Calculated properties

HSE06 with spin-orbit coupling run on HgAl2Sb2Te in Imm2 finished: linear coefficient of the valence edge's spin splitting in HSE06 = 0.63 eV Å, linear coefficient of the conduction edge's spin splitting in HSE06 = 0.60 eV Å, overall share of the conduction edge's spins on one axis in HSE06 = 68 %, excess of the least direct gap over the band gap with spin-orbit coupling in HSE06 = 0.00 eV, overall share of the valence edge's spins on one axis in HSE06 = 84 %, valley splitting of the valence edge in HSE06 = 0.000 meV